Measurements on unstrained LaAlO3 (R-3c) find a refractive index of 2 (single crystal, at 611 nm). Within HSE06+BSE, rhombohedral LaAlO3 (space group R-3c) (+2% uniaxial strain along [11-20], other dimensions held) is found to have a refractive index at 589 nm including excitonic effects of 2.159.
Within HSE06+BSE, Mg2S3Zn (space group P6_3/mcm, hexagonal) (on the lattice of Mg2ZnSe3) is found to have a refractive index at 589 nm including excitonic effects of 2.654.
In the lab, OSr (rock-salt, Fm-3m) shows a refractive index of 1.856 (at 656 nm). Within HSE06+BSE, OSr (space group P6_3/mmc, hexagonal) is found to have a refractive index at 589 nm including excitonic effects of 1.986.
Within HSE06+BSE, rhombohedral AlBiO3 is found to have a refractive index at 589 nm including excitonic effects of 2.572.